At the PBEsol level, Rb3I2Cl [Cmcm] shows a mh* (harmonic average over directions) of 1.277 m₀, an isotropic shear modulus μ (Hill approximation) of 5.44 GPa, a VRH Young's modulus of 14.08 GPa, a frequency of the highest optical mode at Γ in the computed cell of 102.8 cm-1, a mixing energy relative to RbI and RbCl in the P63/mmc structure of 18.81 meV atom⁻¹ and a polycrystalline Poisson's ratio ν (Hill average) of 0.295.
At the GLLB-SC level, arsenic sulfoiodide (AsSI) [C2/m, monoclinic] shows a mh* (harmonic average over directions) of 0.548 m₀.
According to HISS, ordered SrSiAs₁.₅P₀.₅ [C2, monoclinic] has a mh* (harmonic average over directions) of 0.330 m₀, an isotropic shear modulus μ (Hill approximation) of 22.32 GPa, a VRH Young's modulus of 58.97 GPa, a frequency of the highest optical mode at Γ in the computed cell of 494.2 cm-1, a mixing energy relative to SrSiAs₂ and SrSiP₂ in the I4̄2d structure of 1.349 meV atom⁻¹ and a polycrystalline Poisson's ratio ν (Hill average) of 0.321.
According to r²SCAN+D3(BJ), Sr₂LuBiO₆ [Fm3̄m, cubic] (remark: doubtful) has a mh* (harmonic average over directions) of 0.922 m₀.
According to HSE06, CrGeF₆ [R3̄, rhombohedral] has a mh* (harmonic average over directions) of 2.379 m₀ and a largest on-site spin moment of 3.684 Bohr magnetons.
At the v2-sregTM level, Ag4Ge2S4TeSe [Cm] (remark: doubtful) shows a mh* (harmonic average over directions) of 0.274 m₀.
According to TASK, Ba2GeSiN4 [I-4] has a mh* (harmonic average over directions) of 1.006 m₀.
At the r²SCAN-L level, Sr₄NBiO [I4mm, tetragonal] shows a mh* (harmonic average over directions) of 0.385 m₀.
According to r2SCAN, ordered Cd₁.₅Hg₀.₅BeTe₃ [P3m1, trigonal] has a mh* (harmonic average over directions) of 0.241 m₀.
At the GAM level, ordered Hg₀.₂Zn₀.₈S₀.₂Se₀.₈ [R3m, rhombohedral] (remark: doubtful: the gap is so narrow that the bands may be inverted) shows a mh* (harmonic average over directions) of 0.184 m₀.
According to HSE06, BaSrOsH6 [F-43m] has a mh* (harmonic average over directions) of 3.867 m₀, an isotropic shear modulus μ (Hill approximation) of 26.02 GPa, a VRH Young's modulus of 66.38 GPa, a frequency of the highest optical mode at Γ in the computed cell of 1888 cm-1, a mixing energy relative to Ba₂OsH₆ and Sr₂OsH₆ in the Fm3̄m structure of 13.46 meV atom⁻¹ and a polycrystalline Poisson's ratio ν (Hill average) of 0.276.
At the PBEsol level, BeCdHgTe₃ [Cm, monoclinic] shows a mh* (harmonic average over directions) of 0.159 m₀, an isotropic shear modulus μ (Hill approximation) of 19.42 GPa, a VRH Young's modulus of 51.14 GPa, a polycrystalline Poisson's ratio ν (Hill average) of 0.317 and a vL (polycrystal) of 3.315 km/s.